DFT results

tetragonal (P42/nmc) ZrO2 with Al on 12.5% of the cation sites and F on 6.25% of the anion sites, stress-free, one quasi-random Zr28Al4O60F4 cell by hybrid DFT (HSE06) (remark: not checked against measurements; the tetragonal cell is distorted, and is tetragonal only on average) → shortest cell edge in the pseudocubic setting 5.032 Å, intermediate axis length of the pseudocubic unit cell 5.064 Å, longest edge of the pseudocubic cell 5.227 Å
alpha-aluminum(III) oxide, nitrogen–vacancy defect pair (NO–VAl), charge -3, spin 1/2, about C1 symmetry, nucleus: Al with 1 N at 1.83 Å and 5 O at 1.86 to 1.99 Å, 1.83 Å from the atom with the most spin by PBEsol on HSE06 geometries → ²⁷Al CQ -10.9 MHz, ∫(ρ↑ − ρ↓) dV over the atom's Voronoi cell 0.004 electrons
the reaction HCO* → CH* + O* on Si-terminated CoSi2(111) by harmonic transition-state theory on optB88-vdW//rev-vdW-DF2 (remark: the same calculation in rev-vdW-DF2 missed its lab check on barriers) → log10 of the rate constant of the forward reaction in s⁻¹ at 200 °C 3.0, log10 of the rate constant of the forward reaction in s⁻¹ at 300 °C 4.7, log10 of the rate constant of the forward reaction in s⁻¹ at 400 °C 5.9, log10 of the backward rate constant in site⁻¹ s⁻¹ at 300 °C and unit coverages 7.4
YAG (Y3Al5O12) [Ia-3d], Zr on Al's site, on the 16a site with 6 O neighbours at a mean 1.92 Å, in the growth that favours it most, with chemical potentials relative to the elements of -0.78 eV for Zr and -0.53 eV for Al by r²SCAN with HSE06 band edges + a polaron self-interaction correction (remark: not checked against measurements) → formation energy (charge 0, Fermi level at VBM) 1.32 eV
wurtzite Al0.67Sc0.33N with In on 12.5% of the cation sites, stress-free, one quasi-random Al26Sc16In6N48 cell by DFT (LDA) (remark: the same calculation in r2SCAN+rVV10 missed its lab check) → high-frequency relative permittivity ε∞ perpendicular to c 5.63, electronic dielectric constant along [0001] 5.96
an O vacancy near the interface of amorphous Al2O3 on amorphous In3GaZn2O8, 5.2 Å into the amorphous Al2O3 from interface 1 by DFT (r2SCAN) (remark: one site in one model; one charge is only metastable; the same calculation in HSE06 missed its lab check) → thermodynamic transition level ε(+1/0) relative to the valence band maximum of amorphous In₃GaZn₂O₈ 2.35 eV
otherwise hydrogen-covered silicon (001)-(2×1) surface, reaction SiHCl3(g) → SiHCl2* + Cl* (dissociative adsorption; SiHCl2 goes to the Si atom and Cl to the Ga atom) at the two atoms of one dimer (bare Si and bare Ga), 2.36 nm² surface cell by HSE06-D3(BJ)//r²SCAN+rVV10 (remark: not checked against measurements; its electronic state is in doubt) → reaction energy relative to the separated reactants -1.50 eV
gas-phase dissociation AlF3(NHMe2)⁺ (in loosely held pieces) → AlF3⁺ + HNMe2 by ωB97M-V//ωB97X-D3(BJ) (remark: not checked against measurements; unsure, as CCSD(T) disagrees) → E_diss at 0 K 6.38 eV
Ir(111), with a quarter layer of O in fcc hollows (2×2), O atom (in CHO; bonded to C, and to Ir of the surface) of reacted HCHO (split into CHO (on Ir and O) and H (on Ir)), coverage 0.98 per nm² by PBEsol ΔSCF on r²SCAN+rVV10 geometries (remark: not checked against measurements; other products may be lower) → chemical shift of the oxygen 1s binding energy relative to oxygen bonded to carbon in HCHO vapour, corrected by adding the work function of the adsorbate-free surface -2.29 eV
amorphous multicomponent oxide with In, Ga and Zn cations in a mole ratio of 1:2:1, O atom (bonded to 2 Ga and 1 Zn; 3.70 Å from the defect) at interstitial H (charge -1; as H on metal; nearest metals In at 1.8 Å, In at 2.6 Å, In at 3.2 Å, In at 3.4 Å and Ga at 3.4 Å) by DFT (r2SCAN) (remark: not checked against measurements; a learned potential made the glass; usually not the lowest form at this charge; without the cell's charged background, about 0.2 eV higher per unit of positive charge; with the core hole its sign may differ) → ΔEB(O 1s, initial state) with respect to the pristine-film O average 0.30 eV, defect-induced initial-state shift in the O 1s binding energy of the same atom -0.06 eV
one Mo atom on free-standing monolayer 1H-MoS2 with two S vacancies, one in each face and as close as they can be by HSE06+rVV10 on r²SCAN+rVV10 geometries (remark: not checked against measurements; assumes that the spin changes freely) → trans-sheet penetration energy barrier measured from the as-landed position 2.62 eV
SiO₂(101) (α-cristobalite) with a surface hydroxyl density of 4.9 nm⁻² in the form of single silanols, etch step (*O)3Si(OH) + HF(g) + HF(g) → (*O)3SiF + HF(g) + H2O(g) (HF replacing OH, with a second HF as the proton's relay), 1.63 nm² surface cell by transition-state theory on r²SCAN+rVV10 (remark: this method missed its lab check on barriers; the products lie above the transition state) → common logarithm of the elementary-step rate constant in s⁻¹ at 25 °C, referenced to the adsorbed state -0.1, common logarithm of the elementary-step rate constant in s⁻¹ at 250 °C, referenced to the adsorbed state 4.8, common logarithm of the elementary-step rate constant in s⁻¹ at 600 °C, referenced to the adsorbed state 7.4